amorphous SiO₂ film surface with an areal OH density of 4.1/nm², reaction O-H* + Hf(MeCp)2Me(OMe) → O-Hf(MeCp)2(OMe)* + CH4 (Hf(MeCp)2Me(OMe) = methoxo(methyl)bis(methylcyclopentadienyl)hafnium), 1.45 nm² periodic slab, gas held at 10 Pa; transition-state theory on r²SCAN+rVV10 (remark: this method missed its lab check on sticking probabilities; a lower path may exist; one patch of a glass that a learned potential made; the reference surface relaxed to a lower form; the slab has a lower form; with estimated vibrations); E_a(from adsorbed state, 250 °C) in the Arrhenius rate law 0.74 eV; log10(A / s⁻¹) for the reaction from the adsorbed state at 250 °C 12.4; log10 of the rate constant from the adsorbed state in s⁻¹ at 250 °C 5.2; log10 of the rate constant of the reverse reaction in s⁻¹ at 250 °C -6.2; log10 of the reactive sticking coefficient at 250 °C -0.8
amorphous Si3N4 with 4.3 NH2 and 4.3 NH per nm², reaction N-H* + MoCl5 → N-MoCl4* + HCl at a full inhibitor layer of dichlorodimethylsilane (bound by SiMe2Cl2 + H* → SiC2H6Cl* + HCl; 2.6 per nm²), less one molecule per cell,, 1.16 nm² cell, gas at 10 Pa; transition-state theory on r²SCAN+rVV10 (remark: not checked against measurements; its edge-sharing tetrahedra may be unusually reactive; one patch of a glass that a learned potential made; the slab has a lower form; with estimated vibrations); E_a(from adsorbed state, 400 °C) in the Arrhenius rate law 1.13 eV; log10(A / s⁻¹) for the reaction from the adsorbed state at 400 °C 13.2; log10 of the rate constant from the adsorbed state in s⁻¹ at 400 °C 4.8; log10 of the rate constant of the reverse reaction in s⁻¹ at 400 °C 5.1; log10 of the reactive sticking coefficient at 400 °C -5.5
clean ruthenium (0001) surface, reaction AlCl3 → AlCl2* + Cl* at a full inhibitor layer of (dimethylamino)trimethylsilane (bound by SiMe3(NMe2) → SiC5H14N* + ½ H2; 1.9 per nm²), 1.57 nm² periodic slab, gas held at 10 Pa; transition-state theory on optB88-vdW//r²SCAN+rVV10 (remark: not checked against measurements; from a constrained structure, not a true saddle; the inhibitors move aside, over an unknown barrier; the top may be a constrained point on the way into the layer; with estimated vibrations); E_a(from adsorbed state, 250 °C) in the Arrhenius rate law 1.54 eV; log10 of the rate constant from the adsorbed state in s⁻¹ at 250 °C -1.4; log10 of the rate constant of the reverse reaction in s⁻¹ at 250 °C -4.9; log10 of the reactive sticking coefficient at 250 °C -4.7
bare W(110), reaction Ru(dmpd)2 → C14H21Ru* + H* (by C-H scission; Ru(dmpd)2 = bis(2,4-dimethylpentadienyl)ruthenium), 1.13 nm² cell, gas at 10 Pa; transition-state theory on rev-vdW-DF2//r²SCAN+rVV10 (remark: this method missed its lab check on sticking probabilities; crowded by its periodic images; the adsorbed molecule has a nearly broken bond); E_a(from adsorbed state, 250 °C) in the Arrhenius rate law 0.36 eV; log10 of the rate constant from the adsorbed state in s⁻¹ at 250 °C 9.2
amorphous HfO₂ film surface with an areal OH density of 6.7/nm², reaction O-H* + EtI → O-C2H5* + HI (EtI = iodoethane), 1.19 nm² periodic slab, gas held at 10 Pa; transition-state theory on r²SCAN+rVV10 (remark: this method missed its lab check on sticking probabilities; one patch of a glass that a learned potential made; the saddle may be that of another motion); E_a(from adsorbed state, 250 °C) in the Arrhenius rate law 1.05 eV; log10(A / s⁻¹) for the reaction from the adsorbed state at 250 °C 12.0; log10 of the rate constant from the adsorbed state in s⁻¹ at 250 °C 1.9; log10 of the rate constant of the reverse reaction in s⁻¹ at 250 °C 7.6; log10 of the reactive sticking coefficient at 250 °C -7.4
clean TiN(100) surface, reaction MoO2Cl2 → MoO2Cl* + Cl*, 1.16 nm² periodic slab, gas held at 10 Pa; transition-state theory on optB88-vdW//r²SCAN+rVV10 (remark: r2SCAN+rVV10 missed its lab check on sticking probabilities); E_a(from adsorbed state, 250 °C) in the Arrhenius rate law 0.88 eV; log10 of the rate constant from the adsorbed state in s⁻¹ at 250 °C 4.2; log10 of the rate constant of the reverse reaction in s⁻¹ at 250 °C 9.4; lg(r_f / s⁻¹) per site, reverse reaction excluded, T = 250 °C 3.9
amorphous Al2O3 with 7.2 F per nm², reaction F* + HfCl4 → Cl* + HfFCl3, 1.11 nm² cell, gas at 10 Pa; transition-state theory on HSE06-D3(BJ)//r²SCAN+rVV10 (remark: r2SCAN+rVV10 missed its lab check on sticking probabilities; a higher saddle may lie on the way; a lower path may exist; includes a rearrangement of the surface; one patch of a glass that a learned potential made; other bonds change too; the saddle may be that of another motion; the slab has a lower form; with estimated vibrations); E_a(from adsorbed state, 250 °C) in the Arrhenius rate law 0.91 eV; log10 of the rate constant from the adsorbed state in s⁻¹ at 250 °C 4.2
bare Cu(111), reaction AlMe3 → C3H8Al* + H* (by C-H scission; AlMe3 = trimethylaluminium) at a full inhibitor layer of butanethiol (bound by BuSH → C4H9S* + ½ H2; 6.1 per nm²), less one molecule per cell,, 1.48 nm² cell, gas at 10 Pa; transition-state theory on rev-vdW-DF2//r²SCAN+rVV10 (remark: not checked against measurements; an unconfirmed saddle; with estimated vibrations); E_a(from adsorbed state, 250 °C) in the Arrhenius rate law 1.09 eV; log10 of the rate constant from the adsorbed state in s⁻¹ at 250 °C 2.4; log10 of the rate constant of the reverse reaction in s⁻¹ at 250 °C 5.1; log10 of the reactive sticking coefficient at 250 °C -12.3
clean cobalt (0001) surface, reaction [C5H14NSi]* + HfCl4 → Cl* + [C5H14NSi]HfCl3* at a full inhibitor layer of (dimethylamino)trimethylsilane (bound by SiMe3(NMe2) → SiC5H14N* + ½ H2; 2.0 per nm²), 1.47 nm² periodic slab, gas held at 10 Pa; transition-state theory on optB88-vdW//r²SCAN+rVV10 (remark: not checked against measurements; from a constrained structure, not a true saddle; the rate leaves out the wait in a deeper state, so may be far too fast; the top may be a constrained point on the way into the layer; with estimated vibrations); E_a(from adsorbed state, 250 °C) in the Arrhenius rate law 0.06 eV; log10 of the rate constant from the adsorbed state in s⁻¹ at 250 °C 11.8; log10 of the rate constant of the reverse reaction in s⁻¹ at 250 °C 0.9; log10 of the reactive sticking coefficient at 250 °C -0.1